Calculated properties

Within LDA, neutral antisite scandium on the silver sublattice (ScAg) in La<sub>2</sub>ScAg [P4mm] (32-atom cell, from the pure elements) (remark: doubtful: it includes the strain energy of another functional's geometry) is found to have a defect formation energy of 0.93 eV. A neutral barium vacancy (VBa) in Ba<sub>2</sub>Sr<sub>7</sub> [P-3m1] (36-atom cell, Ba-rich) was studied in PBEsol, where its defect formation energy equals 0.92 eV. A neutral hafnium vacancy (VHf) in Hf<sub>4</sub>NbN<sub>5</sub> [I4/m] (30-atom cell, from the pure elements) was studied in WC (remark: doubtful: it includes the strain energy of another functional's geometry), where its defect formation energy equals 2.58 eV. The neutral sulfur self-interstitial (S<sub>i</sub>) in HfSnS<sub>4</sub> [C2/m] (36-atom cell, from the pure elements) was studied in optB88-vdW (remark: doubtful: it includes the strain energy of another functional's geometry), where its defect formation energy equals 0.82 eV. Within HSE06, a neutral palladium vacancy (VPd) (site 1 of 4) in Nb<sub>2</sub>Pd<sub>9</sub>Bi [P4/mmm] (24-atom cell, from the pure elements) (remark: doubtful: it includes the strain energy of another functional's geometry) is found to have a defect formation energy of 0.88 eV. Within LDA, a neutral oxygen vacancy (VO) (next to 1 Mg and 2 Si) in a sheet of MgSnSi<sub>2</sub>O<sub>6</sub> (30-atom cell, from the pure elements) (remark: doubtful: it includes the strain energy of another functional's geometry) is found to have a defect formation energy of 6.61 eV. A neutral Au vacancy (site 1 of 2) in PtAu2Zn [I-4m2] (32-atom cell, from the pure elements) was studied in PBEsol, where its defect formation energy equals 1.04 eV. The neutral nickel self-interstitial (Ni<sub>i</sub>) in SrNiSi [P4/nmm] (24-atom cell, from the pure elements) was studied in rMS-RPBEl (remark: doubtful: it includes the strain energy of another functional's geometry), where its defect formation energy equals 0.72 eV.